Computed values

Crystal, Symmetry, Case, Functional, Result
BaAlSiH, No. 156, electron transport, HSE06 + SOC, Seebeck coefficient at 900 K (doping 1e+18 per cm³) -654 μV/K; Seebeck coefficient at 900 K (doping 1e+19 per cm³) -467 μV/K; Seebeck coefficient at 900 K (doping 1e+20 per cm³) -271 μV/K; Seebeck coefficient at 900 K (doping 1e+21 per cm³) -99 μV/K
Ba2Mg3H10, No. 12, p-type conduction, r2SCAN + SOC, Seebeck coefficient at 900 K (doping 1e+18 per cm³) 759 μV/K; Seebeck coefficient at 900 K (doping 1e+19 per cm³) 561 μV/K; Seebeck coefficient at 900 K (doping 1e+20 per cm³) 362 μV/K; Seebeck coefficient at 900 K (doping 1e+21 per cm³) 162 μV/K
Cd4TeSeS2, I-42m, electrons, r2SCAN + SOC, Seebeck coefficient at 900 K (doping 1e+18 per cm³) -376 μV/K; Seebeck coefficient at 900 K (doping 1e+19 per cm³) -193 μV/K; Seebeck coefficient at 900 K (doping 1e+20 per cm³) -69 μV/K
Na2PdH2, No. 139, p-type conduction, HSE06 + SOC, Seebeck coefficient at 900 K (doping 1e+18 per cm³) -59 μV/K; Seebeck coefficient at 900 K (doping 1e+19 per cm³) -59 μV/K; Seebeck coefficient at 900 K (doping 1e+20 per cm³) -50 μV/K; Seebeck coefficient at 900 K (doping 1e+21 per cm³) 34 μV/K